{"compound": "GaGeSb", "space_group": "No. 166", "method": "SevenNet-l3i5 (machine-learned potential)", "bulk elastic modulus [GPa]": 43}
{"compound": "MoVS4", "space_group": "Cm", "method": "r2SCAN+D3(BJ)", "density of states within about 0.2 eV of the Fermi energy [states/eV per atom]": 0.475}